{"formula": "CdZnTe2", "sg": "P3m1, trigonal", "case": "In-on-Cd substitution, doped with 25% indium", "xc": "DFT (PBEsol)", "calculated largest eigenvalue gap in the neighborhood of the Fermi level [eV]": 0.460, "calculated energy gap between occupied and unoccupied states [eV]": 0.000}
{"formula": "HfPtSi(010)", "sg": "Pnma, orthorhombic", "case": "7.8 Å thick layer", "xc": "DFT (r2SCAN)", "work function φ [eV]": 4.6}
{"formula": "PdSn", "sg": "Pnma", "xc": "DFT (PBEsol)", "N(E) within ~0.2 eV of EF [states/eV per atom]": 0.234}
{"formula": "TiGe3N4O2", "sg": "P1, triclinic", "xc": "DFT (PBEsol)", "ΔEf [eV per atom]": -0.9}
{"formula": "MgGeTi2O6", "sg": "R3, rhombohedral", "case": "neutral vacant Ge site, 40-atom host supercell", "xc": "DFT (r2SCAN)", "calculated energy gap between occupied and unoccupied states [eV]": 1.496}
{"formula": "In2SeS", "sg": "R3m, rhombohedral", "case": "2D slab, 2 monolayers", "xc": "PBE+D3(BJ)", "direction-averaged hole mass mh (harmonic mean) [m_e]": 2.650}
{"formula": "NiSnBr6", "sg": "R3", "case": "sheet, 2 layers", "xc": "PW91", "ionization potential [eV]": 6.5}
{"formula": "CdZn3S3Se", "sg": "Cm, monoclinic", "case": "neutral Zn-on-S antisite defect (site 4 of 6), 32-atom host supercell", "xc": "DFT (PBEsol)", "average outward relaxation of the first-neighbor shell around the defect [Å]": 0.023, "largest displacement of a host atom [Å]": 0.760}
{"formula": "BaCl2 (barium chloride)", "case": "(001)-oriented film, ~9 Å thick, outermost Cl replaced by I", "xc": "r²SCAN+D4", "E_vac − E_CBM [eV]": 1.9}
{"formula": "GeSi2C2Sn", "sg": "P3m1, trigonal", "case": "Al-on-Si substitution (next to 4 C), 1 out of 8", "xc": "DFT (PBEsol)", "remark": "doubtful", "N(E) within ~0.4 eV of EF [states/eV per atom]": 0.085}
{"formula": "EuAg4Au", "sg": "Cmmm", "xc": "DFT (r2SCAN)", "remark": "doubtful: it includes the strain energy of another functional's geometry", "alloy formation enthalpy from the P6/mmm parent compounds EuAu5 and EuAg5 [meV/atom]": -18.99}
{"formula": "SrPd2As2", "sg": "I4/mmm, tetragonal", "case": "La-on-Sr substitution, 1 out of 5", "xc": "r²SCAN+rVV10", "remark": "doubtful: it includes the strain energy of another functional's geometry", "substitutional energy [eV]": -0.8}
{"formula": "SrCaTe2", "sg": "P4/mmm", "case": "(110) surface, 19.4 Å film", "xc": "DFT (r2SCAN)", "ionization potential [eV]": 4.7}
{"formula": "AgAl5S8", "sg": "F-43m, cubic", "case": "neutral vacant S site (next to 4 Al), 28-atom host supercell", "xc": "DFT (PBE)", "calculated largest eigenvalue gap in the neighborhood of the Fermi level [eV]": 1.214, "calculated energy gap between occupied and unoccupied states [eV]": 1.214}
{"formula": "Pb2SnS2Se(11-20)", "sg": "P3m1, trigonal", "case": "6.4 Å thick layer", "xc": "HSEsol", "calculated band gap [eV]": 0.9}
{"formula": "gamma-molybdenum monocarbide(11-20)", "case": "8.7 Å thick layer", "xc": "DFT (PBEsol)", "work function φ [eV]": 4.3, "measured": "MoC (phase not stated): work function = 3.8 eV"}
{"formula": "SnGeS2Se2", "sg": "Pm, monoclinic", "case": "2D slab, 3 monolayers", "xc": "PBE+D3(BJ)", "energy of cleavage [J m⁻²]": 0.4}
{"formula": "HfZrTiN3", "sg": "Imm2, orthorhombic", "xc": "BLYP", "N(E) within ~0.4 eV of EF [states/eV per atom]": 0.409}
{"formula": "TaNbAsP", "sg": "Imm2", "case": "(100) surface, 5.0 Å film", "xc": "DFT (PBE)", "remark": "doubtful: it includes the strain energy of another functional's geometry", "E_surf [J m⁻²]": 2.4}
{"formula": "TaNb2N3", "sg": "P-6m2, hexagonal", "case": "neutral Nb-on-Ta antisite defect, 24-atom host supercell", "xc": "LAK", "N(E) within ~0.4 eV of EF [states/eV per atom]": 0.069}
{"formula": "SnSi5", "sg": "P-3m1, trigonal", "case": "In-on-Si substitution (site 4 of 5), 1 out of 30", "xc": "PET-OMat-S (machine-learned potential)", "substitutional energy [eV]": 0.8}
{"formula": "SiGe5N8", "sg": "I-4", "xc": "HSEsol", "remark": "doubtful: it includes the strain energy of another functional's geometry", "alloy formation enthalpy from the I-43d parent compounds Si3N4 and Ge3N4 [meV/atom]": 3.109}
{"formula": "wurtzite MgSe", "sg": "P63mc", "case": "(10-10) surface, 14.6 Å film", "xc": "HSE06@PBE", "calculated band gap [eV]": 3.6, "measured": "bulk MgSe (zinc blende, F-43m): band gap = 4.05 eV (300 K)"}
{"formula": "chalcopyrite magnesium silicon nitride", "case": "neutral Mg-on-Si antisite defect, 32-atom host supercell", "xc": "DFT (PBE)", "remark": "doubtful: a missing or small moment may come from starting with too little spin, or none", "net magnetic moment of the simulation cell (spin only) [μ_B]": 0.000, "maximum local spin moment [μ_B]": 0.000}
{"formula": "TaC (tantalum carbide)", "case": "(001)-oriented film, ~11 Å thick, outermost Ta replaced by Ti", "xc": "DFT (PBE)", "work function φ [eV]": 3.9}
{"formula": "ZnAg3", "sg": "P63/mmc, hexagonal", "case": "neutral C in an interstitial position, Zn-rich limit, 24-atom supercell", "xc": "DFT-LDA", "remark": "doubtful", "energy of formation [eV]": 3.5}
{"formula": "TaTi3Si2Ge2", "sg": "Pmmm", "case": "neutral Ti-on-Ta antisite, 32-atom cell, from the pure elements", "xc": "DFT (r2SCAN)", "remark": "doubtful: it includes the strain energy of another functional's geometry", "energy of formation [eV]": -0.7}
{"formula": "HfSnS4(110)", "sg": "Imma, orthorhombic", "case": "5.1 Å thick layer", "xc": "DFT (PBEsol)", "E_vac − E_CBM [eV]": 4.9}
{"formula": "vanadium dioxide(R)", "xc": "DFT-LDA", "magnetic moment [μB per atom]": 0.3}
{"formula": "Sn3Bi2", "sg": "P-3m1", "case": "(0001) surface, 14.0 Å film", "xc": "DFT (PBE)", "E_surf [J m⁻²]": 0.2}
{"formula": "CdIn6As4Sb3", "sg": "P1", "case": "close pair", "xc": "PET-MAD-S 1.6 (machine-learned potential)", "energy change ΔE on forming the pair from isolated defects [eV]": 0.205}
{"formula": "TiSn2S6", "sg": "C2/m, monoclinic", "case": "2D slab, 2 monolayers", "xc": "AM05", "ionization potential [eV]": 6.3}